According to LC-ωPBE-D3(BJ)/SMD//B3LYP-D4 with no outer waters, the solution-phase exchange [SbF2(OH)4]⁻ + HF ⇄ [SbF3(OH)3]⁻ + H2O (solvent: water) (remark: not checked against measurements, and ωB97M-V/SMD's mean absolute error on binding constants is 8.1 log units) has a log10 of the equilibrium constant at 25 °C of 6.8.
According to r2SCAN+rVV10 with HSE06 band edges, Zr substituting for Sb (Zr_Sb) in rhombohedral antimony tritelluride (at the chemical-potential limit giving the lowest formation energy, Δμ(Zr) = -2.74 eV, Δμ(Sb) = 0 eV (elemental references)) (remark: an unsure finite-size correction; not checked against measurements) has a formation energy with Fermi level at valence band top (charge +1) of 0.29 eV and a formation energy with Fermi level in mid gap of 0.51 eV.
According to LAK on r2SCAN geometries, a Ga atom (bonded to 4 O; 3.99 Å from the defect) at interstitial H (charge -1; as a hydroxyl; nearest metals Ga at 2.4 Å, Ga at 2.4 Å, Ga at 2.5 Å, Ga at 2.8 Å and Ga at 3.2 Å) in non-crystalline Ga2O3 (remark: such values missed their lab check; a learned potential made the glass; metals trap two of the electrons, and in HSE06 such forms are almost never as stable as charge +1; includes a lasting rearrangement of the glass; the sign means little, as η is near 1) has a quadrupole coupling C_Q of ⁷¹Ga of -18.0 MHz.
At the r²SCAN level, a freestanding (10-10) thin film (t = 1.27 nm) of hexagonal tantalum mononitride (TaN) in P-6m2 (10 atomic layers thick, inequivalent surfaces, Ta termination on top, current in the [1-210] direction at 300 K) (remark: not checked against measurements; a slightly lower magnetic state may exist) shows a ballistic conductance per width (Fermi level shifted by -0.2 eV) of 8.67 G₀/nm, a ballistic conductance per width (Fermi level shifted by -0.1 eV) of 8.44 G₀/nm, a ballistic conductance per width (Fermi level shifted by +0.1 eV) of 7.95 G₀/nm and a ballistic conductance per width (Fermi level shifted by +0.2 eV) of 7.30 G₀/nm.
According to PBEsol on r2SCAN geometries, Cu substituting for Ta (Cu_Ta) in hexagonal Ta2AlC (tantalum aluminum carbide) in P63/mmc (remark: not checked against measurements) has a solution energy (against bulk Cu and bulk Ta) of 2.80 eV.
At the B2GP-PLYP-D3(BJ)//ωB97X-D3(BJ) level, gaseous CH2C≡CH (name: propargyl radical) shows an adiabatic ionization energy of 8.59 eV and an adiabatic electron affinity of 0.87 eV.
According to HSE06 ΔSCF on r2SCAN+rVV10 geometries, a C atom (in C3H7Cl2Si; bonded to 2 H, C and Si) of reacted Si(nPr)Cl3 (split into C3H7Cl2Si (on O) and Cl (on Si)) on dried amorphous SiO2 surface with strained, exposed Si and a free OH density of 1.4 nm⁻² (coverage = 0.69/nm2) (remark: its lab check passed, but had no case like this; one small patch, and a learned potential made the glass; the surface is metastable, as it has a lower form; other products may be lower) has a core-level C 1s binding energy (from the vacuum level of the adsorbate-free surface, calibrated to one measured line) of 290.17 eV.
According to optB88-vdW on rev-vdW-DF2 geometries, an ordered monolayer of the thiol C11H24OS (R-SH → RS* + ½ H2, R = 11-hydroxyundecyl) on bare Mo(110) (4.09 molecules per nm², 2 per cell) (remark: not checked against measurements; noisy by about 0.05 eV) has a work function of the uncoated surface of 4.86 eV.